Compound  Symmetry  Case  Method  Result
Zn2SSe  Cm, No. 8  (100) biaxial strain, ε = +0.5%  Stillinger-Weber (force field)  energy relative to the unstrained structure 0.480 meV per atom; direction-averaged in-plane stress σ_ip (positive for tension) 0.723 GPa
In2Ga5As2Sb5  Cm, No. 8  (100) biaxial strain, ε = -0.5%  PBEsol  energy relative to the unstrained structure 0.516 meV per atom; direction-averaged in-plane stress σ_ip (positive for tension) -0.521 GPa
BiSbS3  C2  +2% biaxial strain in the (001) plane  CHGNet 0.3.0 (machine-learned potential)  energy relative to the unstrained structure 1.425 meV per atom; direction-averaged in-plane stress σ_ip (positive for tension) 0.193 GPa
NiAu  C2/m, No. 12  (100) biaxial strain, ε = -3%  SevenNet-l3i5 (machine-learned potential)  energy relative to the unstrained structure 23.25 meV per atom; direction-averaged in-plane stress σ_ip (positive for tension) -8.951 GPa
berlinite AlPO4  P3_221, No. 154  applied [0001]–[11-20] shear of +2.25%  PBE  energy relative to the unstrained structure 0.877 meV per atom; tangential stress 0.887 GPa
Fe3Co2Pd5  C2/m  +1.6% biaxial strain in the (100) plane, other dimensions held  SevenNet-l3i5 (machine-learned potential)  energy relative to the unstrained structure 8.586 meV per atom; direction-averaged in-plane stress σ_ip (positive for tension) 6.088 GPa
YAlO3  R-3, No. 148  (0001) biaxial strain, ε = +1%  PET-OMAD-S (machine-learned potential)  energy relative to the unstrained structure 2.898 meV per atom; direction-averaged in-plane stress σ_ip (positive for tension) 4.027 GPa
ε-CoSi  -  +2% [001] uniaxial strain  GFN1-xTB (tight binding)  energy relative to the unstrained structure 3.260 meV per atom; uniaxial stress (+ tensile, − compressive) 4.427 GPa
In6PAs5  P3m1, No. 156  ε_biax = +2.4% in the (0001) plane, all other strains zero  PET-OMAD-S (machine-learned potential)  energy relative to the unstrained structure 12.71 meV per atom; direction-averaged in-plane stress σ_ip (positive for tension) 2.849 GPa
4H-SiC  P63mc  -1.6% uniaxial strain along [0001]  PET-OMat-S (machine-learned potential)  energy relative to the unstrained structure 4.565 meV per atom; uniaxial stress (+ tensile, − compressive) -8.744 GPa
alumotantite (AlTaO4)  -  (100) biaxial strain, ε = -1%  PET-OMat-S (machine-learned potential)  energy relative to the unstrained structure 2.471 meV per atom; direction-averaged in-plane stress σ_ip (positive for tension) -3.961 GPa
MgFeClBr3  -  2D sheet, uniaxial strain ε_yy = +1%, y in-plane and ⊥ shortest lattice vector  PET-OMat-S (machine-learned potential)  energy relative to the unstrained structure 0.403 meV per atom; 2D uniaxial stress σ (positive in tension) 0.310 N/m
TiCo  Pm-3m, No. 221  (001) biaxial strain, ε = -4.5%  PET-OMat-S (machine-learned potential)  energy relative to the unstrained structure 21.35 meV per atom; direction-averaged in-plane stress σ_ip (positive for tension) -4.740 GPa
CdI2-type HfS2  -  (0001) biaxial strain, ε = -1%  PBE+D3(BJ)  energy relative to the unstrained structure 2.511 meV per atom; direction-averaged in-plane stress σ_ip (positive for tension) -1.777 GPa
B1 MgO  -  +3% [111] uniaxial strain, lateral dimensions fixed  rigid-ion Morse (force field)  energy relative to the unstrained structure 8.034 meV per atom; uniaxial stress (+ tensile, − compressive) 8.882 GPa
PbRu3O8  Cmmm, No. 65  ε_biax = -1.5% in the (001) plane, all other strains zero  GFN1-xTB (tight binding)  energy relative to the unstrained structure 2.789 meV per atom; direction-averaged in-plane stress σ_ip (positive for tension) -3.438 GPa